compound & space group & theory & remark & result \\
\hline
SrSnSeO6 & P312 & SevenNet-0+D3(BJ) (machine-learned potential) & - & shear modulus (Hill average) 42.62 GPa; Young's modulus (Hill average) 111.6 GPa; elastic constant C11 206.4 GPa; elastic constant C12 106.2 GPa; elastic constant C13 55.16 GPa; elastic constant C33 105.6 GPa \\
Na$_2$AgBi & Cmcm, #63 & SevenNet-0 (machine-learned potential) & - & shear modulus (Hill average) 9.46 GPa; Young's modulus (Hill average) 24.68 GPa; Poisson's ratio (Hill average) 0.304; longitudinal speed of sound in a polycrystal 2.509 km/s; transverse speed of sound in a polycrystal 1.331 km/s; elastic Debye temperature 145.5 K \\
SrGeF$_6$ & Fm-3m, #225 & PBEsol & - & shear modulus (Hill average) 20.59 GPa; Young's modulus (Hill average) 54.91 GPa; elastic constant C11 144.3 GPa; elastic constant C12 10.27 GPa; elastic constant C44 6.64 GPa \\
Nb$_3$Al$_5$ & Cmmm, #65 & SevenNet-0 (machine-learned potential) & doubtful: it relaxed to a cell whose proportions differ from the given one's by over 8% & shear modulus (Hill average) 20.63 GPa; Young's modulus (Hill average) 59.08 GPa; Poisson's ratio (Hill average) 0.432; longitudinal speed of sound in a polycrystal 5.768 km/s; transverse speed of sound in a polycrystal 1.993 km/s; elastic Debye temperature 264.8 K \\
ScInS$_2$ & R-3m, #166 & PBEsol & - & shear modulus (Hill average) 31.70 GPa; Young's modulus (Hill average) 79.67 GPa; elastic constant C11 100.2 GPa; elastic constant C12 26.43 GPa; elastic constant C13 31.87 GPa \\
CsHgInCl$_6$ & P312, #149 & LDA & - & shear modulus (Hill average) 5.22 GPa; Young's modulus (Hill average) 14.38 GPa; elastic constant C11 33.38 GPa; elastic constant C12 21.58 GPa; elastic constant C13 16.21 GPa \\
CdZn$_4$Se$_2$Te$_3$ & R3m, #160 & PBEsol & - & shear modulus (Hill average) 22.03 GPa; Young's modulus (Hill average) 57.86 GPa; elastic constant C11 83.92 GPa; elastic constant C12 34.91 GPa; elastic constant C13 32.42 GPa \\
Mg3ZnSn2O8 & R-3m & SevenNet-l3i5 (machine-learned potential) & - & shear modulus (Hill average) 56.19 GPa; Young's modulus (Hill average) 148.3 GPa; elastic constant C11 227.7 GPa; elastic constant C12 98.93 GPa; elastic constant C13 84.36 GPa; elastic constant C33 245.4 GPa \\
ZrRhPt & P6$_3$/mmc, #194 & PET-MAD-S 1.6 (machine-learned potential) & - & shear modulus (Hill average) 52.46 GPa; Young's modulus (Hill average) 143.2 GPa; elastic constant C11 261.9 GPa; elastic constant C12 153.1 GPa; elastic constant C13 109.7 GPa; elastic constant C33 319.5 GPa \\
TaW$_3$ & P2/m, #10 & EAM (force field) & - & shear modulus (Hill average) 130.5 GPa; Young's modulus (Hill average) 338.5 GPa; Poisson's ratio (Hill average) 0.297; longitudinal speed of sound in a polycrystal 4.920 km/s; transverse speed of sound in a polycrystal 2.644 km/s; elastic Debye temperature 346.7 K \\
ZnCd$_3$At$_8$ & P-3m1, #164 & PET-MAD-S 1.6+D3(BJ) (machine-learned potential) & - & shear modulus (Hill average) 9.05 GPa; Young's modulus (Hill average) 23.50 GPa; elastic constant C11 38.33 GPa; elastic constant C12 17.56 GPa; elastic constant C13 10.07 GPa; elastic constant C33 27.41 GPa \\
In$_4$P$_2$BiSb & P-4m2, #115 & PBEsol+D3 & - & shear modulus (Hill average) 20.33 GPa; Young's modulus (Hill average) 54.17 GPa; elastic constant C11 85.19 GPa; elastic constant C12 32.61 GPa; elastic constant C13 43.46 GPa; elastic constant C33 74.34 GPa \\